Calculated properties

Formula	Symmetry	Case	Method	Remark	Result
Li₄Tl₃GaSe₈	R3m	-	PBE	-	density 5.144 g/cm3; average nearest-neighbor distance ⟨d_NN⟩ 2.510 Å; unit-cell parameter a 8.478 Å; unit-cell edge length c 20.88 Å; mean distance between the thallium site and the 4 closest atoms 2.746 Å
B₂PN	P4̄m2	(001) in-plane biaxial strain of -1.6%	PBEsol	-	frequency of the lowest Γ-point optical mode (negative values denote imaginary frequencies) 402.4 cm^-1
Ta₂Nb₄C₃	P3̄m1	-	PW91	doubtful: it includes the strain energy of another functional's geometry	ΔH_f -0.60 eV atom⁻¹
TlCl	Cmcm	+1% biaxial strain in the (100) plane, other dimensions held	PBEsol	-	average nearest-neighbor distance ⟨d_NN⟩ 2.956 Å; shortest center-to-vertex distance in the Tl coordination polyhedron 2.956 Å; maximum distance from Tl to its first-shell neighbors 3.697 Å
W₂MoO₉	Cmmm	uniaxially strained by +1.5% along [010]	HSE06@PBE	-	calculated smallest valence-to-conduction band gap at the same k-point 2.518 eV
Nb₂Ti₃N₅	I4/mmm	-	r²SCAN	-	calculated band-gap energy 0.00 eV
ZnSiBi₂	P3m1	-	PBEsol	-	density of states within about 0.2 eV of the Fermi energy 0.319 states/eV per atom; average electron speed at the Fermi level 4.149 10⁵ m/s
MnFe6Co	I4/mmm	-	r2SCAN+rVV10	-	density of states within about 0.4 eV of the Fermi energy 0.724 states/eV per atom; near-E_F spin polarization -45.10 %; largest local magnetic moment (spin contribution) 3.070 Bohr magnetons
Ti₃IrSi₄	Pm	-	PET-OMat-S (machine-learned potential)	without LO-TO splitting	highest phonon wavenumber at q = 0 (without LO–TO splitting) 429 cm^-1
Sc₂GaAlO₆	P6̄m2	uniaxially strained by -1.5% along [11̄00]	r²SCAN	-	atomic volume 10.6 Å3/atom
Cu₂PbO₂	C2/c	-	PBE	-	m_e* 0.43 mₑ
CrRu4NbN6	P-3m1	-	PBEsol	-	atomic volume 9.5 Å3/atom